Crystal	Theory	Remark	Result
Pnma IrGe(001) on I4/mmm Ba4Sb2O(001)	r2SCAN+rVV10	-	minimum interfacial distance 2.83 Å; interface dipole potential 2.06 eV
Ni(110) (Fm3̄m) contact on RbDyO₂(101̄4) (R3̄m)	r2SCAN+rVV10 with HSE06 band edges	this method failed a lab check: a barrier's change between two metals on one substrate; 4f levels left out	n-type Schottky barrier height 1.78 eV; p-type Schottky barrier height 3.26 eV